Computed values

| Crystal | Space group | Method | Electron density-of-states effective mass [m_0] | Electron effective density of states (Nc) at 300 K [per cm³] | ΔE to next CB [eV] | Hole effective mass [m_0] | Hole density-of-states effective mass [m_0] | Valence-band effective DOS at 300 K [per cm³] |
|---|---|---|---|---|---|---|---|---|
| monoclinic ZnSnGe₂O₆ | C2/c | r2SCAN | 2.0 | 7.3e+19 | 0.77 | 3.1 | 3.2 | 1.4e+20 |